DFT results

a w-Al0.67Sc0.33N(0001) capacitor (Pt(111) electrodes, shorted, V = 0) (12 cation planes thick, ordered alloy with zigzag chains of the rarer cation, fcc Pt strained to fit the film, abrupt single-domain model) was studied in spin-polarized r²SCAN+rVV10 on geometries relaxed without spin (remark: the same calculation in r2SCAN+rVV10 missed its lab check; includes any change in the interface's bonding), where its switching-induced shift of the electron injection barrier (P away from minus toward the electrode) equals -0.33 eV.
Within RPBE on r²SCAN+rVV10 geometries, a polar tetragonal (P4mm) PbTiO3(001) slab between the (001) faces of two short-circuited platinum electrodes (25 cation planes thick, ending in TiO2, fcc Pt strained to fit the film, abrupt single-domain model) (remark: the same calculation in r2SCAN+rVV10 missed its lab check; includes any change in the interface's bonding) is found to have a switching-induced shift of the electron injection barrier (P away from minus toward the electrode) of 0.44 eV.
Within RPBE on r²SCAN+rVV10 geometries, the VN/AlN/VN stack in short circuit ((0001)-oriented wurtzite film, V-terminated (111) electrodes) (8 cation planes thick, rock-salt VN strained to fit the film, abrupt single-domain model) (remark: the same calculation in r2SCAN+rVV10 missed its lab check; the electrode is strained by up to 5.6%; an electrode reconstructed; includes any change in the interface's bonding) is found to have a switching-induced shift of the electron injection barrier (P away from minus toward the electrode) of -1.26 eV.
a shorted capacitor of polar (Pca21) Hf0.5Zr0.5O2 (001) between Mo(110) electrodes (8 cation planes thick, ordered alloy, bcc Mo strained to fit the film, abrupt single-domain model, polarization counted from cubic fluorite, with 1/2 O removed and 1/2 N added for each outermost cation at its top interface, at the bottom electrode) was studied in PBEsol on r²SCAN+rVV10 geometries (remark: the same calculation in r2SCAN+rVV10 missed its lab check; includes any change in the interface's bonding), where its switching-induced shift of the electron injection barrier (P away from minus toward the electrode) equals 0.18 eV.
Within LDA on r²SCAN+rVV10 geometries, an MFM capacitor of tetragonal (P4mm) BaTiO3 (001) with its Ru-terminated RuAl(001) top and bottom electrodes shorted (16 cation planes thick, ending in TiO2 below and BaO above, CsCl-type RuAl strained to fit the film, abrupt single-domain model, at the top electrode) (remark: the same calculation in r2SCAN+rVV10 missed its lab check; the electrode is strained by up to 5.9%; carriers spilled into the film in r2SCAN+rVV10, so barriers and fields reflect a pinned band edge, not the interface; includes any change in the interface's bonding) is found to have a switching-induced shift of the electron injection barrier (P away from minus toward the electrode) of 0.05 eV.
Within r²SCAN+rVV10, a shorted capacitor of wurtzite Al0.67Sc0.33N (0001) on Ti-ended TiN(111) and under Ru(0001) (8 cation planes thick, ordered alloy with zigzag chains of the rarer cation, rock-salt TiN and hcp Ru strained to fit the film, abrupt single-domain model, at the bottom electrode) (remark: this method missed its lab check; the bottom electrode is strained by up to 5.6%; includes any change in the interface's bonding) is found to have a switching-induced shift of the electron injection barrier (P away from minus toward the electrode) of -1.04 eV, a ΔφBn on switching P from pointing toward the electrode to pointing away from it, scaled to the thick-film limit of -0.99 eV and an effective electrode screening length (λ_eff) of -0.041 angstrom.
Within LDA on r²SCAN+rVV10 geometries, a shorted capacitor of polar (Pca21) ZrO2 (001) between Ta-ended TaN(111) electrodes (8 cation planes thick, rock-salt TaN strained to fit the film, abrupt single-domain model, polarization counted from cubic fluorite) (remark: the same calculation in r2SCAN+rVV10 missed its lab check; an electrode reconstructed; includes any change in the interface's bonding) is found to have a switching-induced shift of the electron injection barrier (P away from minus toward the electrode) of -0.51 eV.
a shorted capacitor of tetragonal (P4mm) PbTiO3 (001) between VN(001) electrodes (17 cation planes thick, ending in TiO2, rock-salt VN strained to fit the film, abrupt single-domain model) was studied in PBEsol on r²SCAN+rVV10 geometries (remark: the same calculation in r2SCAN+rVV10 missed its lab check; the electrode is strained by up to 5.3%; sensitive to the k-mesh; carriers spilled into the film in r2SCAN+rVV10, so barriers and fields reflect a pinned band edge, not the interface; includes any change in the interface's bonding), where its switching-induced shift of the electron injection barrier (P away from minus toward the electrode) equals 0.51 eV.
Within LDA on r²SCAN+rVV10 geometries, the short-circuited WN(0001)/Pca2_1-ZrO2(001)/WN(0001) heterostructure with each electrode terminated by its W plane (8 cation planes thick, NiAs-type WN strained to fit the film, abrupt single-domain model, polarization counted from cubic fluorite) (remark: the same calculation in r2SCAN+rVV10 missed its lab check; the electrode is strained by up to 6.8%; includes any change in the interface's bonding) is found to have a switching-induced shift of the electron injection barrier (P away from minus toward the electrode) of 0.03 eV.
Within r²SCAN+rVV10, a shorted capacitor of tetragonal (P4mm) BaTiO3 (001) between Pd(001) electrodes (17 cation planes thick, ending in BaO, fcc Pd strained to fit the film, abrupt single-domain model) (remark: this method missed its lab check; includes any change in the interface's bonding) is found to have a switching-induced shift of the electron injection barrier (P away from minus toward the electrode) of 0.30 eV, a ΔφBn on switching P from pointing toward the electrode to pointing away from it, scaled to the thick-film limit of 0.33 eV and an effective electrode screening length (λ_eff) of 0.043 angstrom.
a polar tetragonal (P4mm) PbTiO3(001) slab between the (001) faces of two short-circuited vanadium electrodes (17 cation planes thick, ending in PbO, bcc V strained to fit the film, abrupt single-domain model) was studied in RPBE on r²SCAN+rVV10 geometries (remark: the same calculation in r2SCAN+rVV10 missed its lab check; the electrode is strained by up to 7.9%; carriers spilled into the film in r2SCAN+rVV10, so barriers and fields reflect a pinned band edge, not the interface; includes any change in the interface's bonding), where its switching-induced shift of the electron injection barrier (P away from minus toward the electrode) equals -0.04 eV.
Within TASK on r²SCAN+rVV10 geometries, a w-AlN(0001) capacitor (Mo(111) electrodes, shorted, V = 0) (8 cation planes thick, bcc Mo strained to fit the film, abrupt single-domain model) (remark: the same calculation in r2SCAN+rVV10 missed its lab check; an electrode reconstructed; includes any change in the interface's bonding) is found to have a switching-induced shift of the electron injection barrier (P away from minus toward the electrode) of 0.01 eV.
the short-circuited TiN(111)/Pca2_1-Hf0.5Zr0.5O2(001)/TiN(111) heterostructure with each electrode terminated by its Ti plane (8 cation planes thick, ordered alloy, at +2% biaxial strain, rock-salt TiN strained to fit the film, abrupt single-domain model, polarization counted from cubic fluorite) was studied in LDA on r²SCAN+rVV10 geometries (remark: the same calculation in r2SCAN+rVV10 missed its lab check; a band edge is near the Fermi level in r2SCAN+rVV10, so carriers may spill into the film; includes any change in the interface's bonding), where its switching-induced shift of the electron injection barrier (P away from minus toward the electrode) equals 0.34 eV.
a shorted capacitor of wurtzite GaN (0001) between N-ended HfN(111) electrodes (8 cation planes thick, rock-salt HfN strained to fit the film, abrupt single-domain model) was studied in PBEsol with a finer k-mesh on r²SCAN+rVV10 geometries (remark: the same calculation in r2SCAN+rVV10 missed its lab check; an electrode reconstructed; sensitive to the k-mesh; a band edge is near the Fermi level in r2SCAN+rVV10, so carriers may spill into the film; includes any change in the interface's bonding), where its switching-induced shift of the electron injection barrier (P away from minus toward the electrode) equals -0.41 eV.
Within LDA on r²SCAN+rVV10 geometries, a short-circuited SrRuO3/PbTiO3/SrRuO3 (001) capacitor with a tetragonal P4mm film and SrO-terminated electrodes (17 cation planes thick, ending in TiO2, cubic perovskite SrRuO3 strained to fit the film, abrupt single-domain model, with Zr in place of all the outermost cations at its top interface, at the bottom electrode) (remark: the same calculation in r2SCAN+rVV10 missed its lab check; sensitive to spin; a band edge is near the Fermi level in r2SCAN+rVV10, so carriers may spill into the film; carriers spilled into the film in r2SCAN+rVV10, so barriers and fields reflect a pinned band edge, not the interface; includes any change in the interface's bonding) is found to have a switching-induced shift of the electron injection barrier (P away from minus toward the electrode) of 1.66 eV.
Within PBEsol on r²SCAN+rVV10 geometries, a short-circuited SrRuO3/BaTiO3/SrRuO3 (001) capacitor with a tetragonal P4mm film and RuO2-terminated electrodes (17 cation planes thick, ending in BaO, cubic perovskite SrRuO3 strained to fit the film, abrupt single-domain model) (remark: the same calculation in r2SCAN+rVV10 missed its lab check; sensitive to spin; a band edge may be pinned at the Fermi level; includes any change in the interface's bonding) is found to have a switching-induced shift of the electron injection barrier (P away from minus toward the electrode) of 0.68 eV.
a ferroelectric Pca2_1 Hf0.5Zr0.5O2(111) film sandwiched between Ru(0001) electrodes under short-circuit conditions (6 cation planes thick, ordered alloy, hcp Ru strained to fit the film, abrupt single-domain model, polarization counted from cubic fluorite, with 1/2 O removed and 1/2 F added for each outermost cation at its top interface, at the bottom electrode) was studied in PBEsol with a finer k-mesh on r²SCAN+rVV10 geometries (remark: the same calculation in r2SCAN+rVV10 missed its lab check; includes any change in the interface's bonding), where its switching-induced shift of the electron injection barrier (P away from minus toward the electrode) equals -0.23 eV.
Within spin-polarized r²SCAN+rVV10 on geometries relaxed without spin, a wurtzite GaN(0001) capacitor with shorted CoAl(110) electrodes (8 cation planes thick, CsCl-type CoAl strained to fit the film, abrupt single-domain model) (remark: the same calculation in r2SCAN+rVV10 missed its lab check; sensitive to spin; includes any change in the interface's bonding) is found to have a switching-induced shift of the electron injection barrier (P away from minus toward the electrode) of -1.02 eV.
Within PBEsol on r²SCAN+rVV10 geometries, a w-Al0.67Sc0.33N(0001) capacitor (Nb(110) electrodes, shorted, V = 0) (8 cation planes thick, ordered alloy with zigzag chains of the rarer cation, bcc Nb strained to fit the film, abrupt single-domain model) (remark: the same calculation in r2SCAN+rVV10 missed its lab check; the electrode is strained by up to 5.1%; includes any change in the interface's bonding) is found to have a switching-induced shift of the electron injection barrier (P away from minus toward the electrode) of -0.08 eV.
a wurtzite GaN(0001) capacitor with shorted RuAl(110) electrodes (8 cation planes thick, CsCl-type RuAl strained to fit the film, abrupt single-domain model) was studied in LDA on r²SCAN+rVV10 geometries (remark: the same calculation in r2SCAN+rVV10 missed its lab check; the electrode is strained by up to 7.6%; includes any change in the interface's bonding), where its switching-induced shift of the electron injection barrier (P away from minus toward the electrode) equals -0.35 eV.
a wurtzite GaN(0001) capacitor with shorted WSi2(110) electrodes (8 cation planes thick, tetragonal WSi2 strained to fit the film, abrupt single-domain model) was studied in PBEsol on r²SCAN+rVV10 geometries (remark: the same calculation in r2SCAN+rVV10 missed its lab check; the electrode is strained by up to 6.1%; an electrode reconstructed; a band edge may be pinned at the Fermi level; includes any change in the interface's bonding), where its switching-induced shift of the electron injection barrier (P away from minus toward the electrode) equals -0.84 eV.
an MFM capacitor of tetragonal (P4mm) PbTiO3 (001) with its Rh-terminated RhAl(001) top and bottom electrodes shorted (16 cation planes thick, ending in TiO2 below and PbO above, CsCl-type RhAl strained to fit the film, abrupt single-domain model, at the bottom electrode) was studied in PBEsol with a finer k-mesh on r²SCAN+rVV10 geometries (remark: the same calculation in r2SCAN+rVV10 missed its lab check; the electrode is strained by up to 7.8%; carriers spilled into the film in r2SCAN+rVV10, so barriers and fields reflect a pinned band edge, not the interface; includes any change in the interface's bonding), where its switching-induced shift of the electron injection barrier (P away from minus toward the electrode) equals 1.10 eV.
a w-AlN(0001) capacitor (Rh(111) electrodes, shorted, V = 0) (8 cation planes thick, fcc Rh strained to fit the film, abrupt single-domain model) was studied in PBEsol on r²SCAN+rVV10 geometries (remark: the same calculation in r2SCAN+rVV10 missed its lab check; includes any change in the interface's bonding), where its switching-induced shift of the electron injection barrier (P away from minus toward the electrode) equals 0.05 eV.
Within PBEsol with a finer k-mesh on r²SCAN+rVV10 geometries, a shorted capacitor of wurtzite AlN (0001) between SrO-ended SrRuO3(001) electrodes (8 cation planes thick, cubic perovskite SrRuO3 strained to fit the film, abrupt single-domain model) (remark: the same calculation in r2SCAN+rVV10 missed its lab check; an electrode reconstructed; carriers spilled into the film in r2SCAN+rVV10, so barriers and fields reflect a pinned band edge, not the interface; includes any change in the interface's bonding) is found to have a switching-induced shift of the electron injection barrier (P away from minus toward the electrode) of 4.50 eV.